Calculated properties

A Ga atom (bonded to 5 O at 1.85 to 1.99 Å) in amorphous gallium-zinc oxide (5:1 Ga:Zn) (undefected host, quenched structure no. 7) was studied in HSE06 on r²SCAN geometries (remark: such values missed their lab check; a learned potential made the glass), where its C_Q(⁷¹Ga) equals 10.4 MHz.
A Ga atom (bonded to 4 O; 3.21 Å from the defect) at an O vacancy with one H 3.6 Å away (charge -1; as H on metal; the missing O was bonded to 2 Ga and 1 Zn; the metals nearest to the vacant site are Ga at 1.5 Å, Ga at 1.6 Å, Zn at 2.1 Å, Ga at 3.2 Å and Ga at 3.2 Å) in amorphous gallium-zinc oxide (2:1 Ga:Zn) was studied in r2SCAN (remark: such values missed their lab check; a learned potential made the glass; metals trap two of the electrons; includes a lasting rearrangement of the glass; the sign means little, as η is near 1), where its C_Q(⁷¹Ga) equals -15.1 MHz and its quadrupolar asymmetry parameter ηQ equals 0.99.
A Ga atom (bonded to 4 O; 1.79 Å from the defect) at an O vacancy (charge +2; the missing O was bonded to 1 In and 2 Ga; nearest metals Ga at 1.8 Å, In at 2.1 Å, Ga at 2.6 Å, Ga at 3.2 Å and In at 3.3 Å) in amorphous In-Ga oxide (In:Ga = 1:2) was studied in LAK on r²SCAN geometries (remark: such values missed their lab check; a learned potential made the glass; includes a lasting rearrangement of the glass), where its C_Q(⁷¹Ga) equals 19.8 MHz.
A Ga atom (bonded to 4 O; 2.77 Å from the defect) at interstitial H (charge +1; as a hydroxyl; nearest metals Ga at 2.3 Å, In at 2.4 Å, Ga at 2.5 Å, In at 2.7 Å and Ga at 2.8 Å) in amorphous indium-gallium oxide (1:5 In:Ga) was studied in HSE06 on r²SCAN geometries (remark: such values missed their lab check; a learned potential made the glass), where its C_Q(⁷¹Ga) equals 22.2 MHz.